When gas-phase InFCl fragmenting into InCl and atomic fluorine is calculated with PBE0-D3(BJ)//ωB97X-D3(BJ) (remark: not checked against measurements), the BDE(0 K) is 2.66 eV.

When the gas-phase dissociation AlCl(AsH3) → Al(AsH3) + Cl is calculated with B2GP-PLYP-D3(BJ)//ωB97X-D3(BJ) (remark: not checked against measurements), the BDE(0 K) is 5.02 eV.

We ran r²SCAN-D4//ωB97X-D3(BJ) on the gas-phase dissociation PH2Et → PH2 + C2H5 (remark: not checked against measurements) and found that its BDE(0 K) is 2.64 eV.

We ran PBE0-D3(BJ)//ωB97X-D3(BJ) on the gas-phase dissociation GaH(NMe2)2 → Ga(NMe2)2 + H (remark: not checked against measurements) and found that its BDE(0 K) is 3.34 eV.